Computed values

Ca2O8V3 (C2/m) was studied in r2SCAN+U, where its pressure derivative of the highest mode frequency equals 3.8 cm-1/GPa, its mode Grüneisen parameter γ of the highest optical phonon equals 0.69, its minimum mode Grüneisen parameter γ_min (ω ≥ 50 cm-1) equals 0.39 and its B0 equals 130 GPa. 1T-SnSe2 (P-3m1) was studied in r2SCAN+rVV10, where its pressure derivative of the highest mode frequency equals 1.1 cm-1/GPa, its mode Grüneisen parameter γ of the highest optical phonon equals 0.11, its minimum mode Grüneisen parameter γ_min (ω ≥ 50 cm-1) equals 0.11 and its B0 equals 25 GPa. Within DFT-r2SCAN, double perovskite InNbO6Sr2 (P21/c) is found to have a pressure derivative of the highest mode frequency of 6.1 cm-1/GPa, a mode Grüneisen parameter γ of the highest optical phonon of 1.22, a minimum mode Grüneisen parameter γ_min (ω ≥ 50 cm-1) of 0.4 and a B0 of 159 GPa. Pd5Se8 (F-43m) was studied in DFT-r2SCAN, where its pressure derivative of the highest mode frequency equals 3.5 cm-1/GPa, its mode Grüneisen parameter γ of the highest optical phonon equals 0.91, its minimum mode Grüneisen parameter γ_min (ω ≥ 50 cm-1) equals -0.6 and its B0 equals 62 GPa.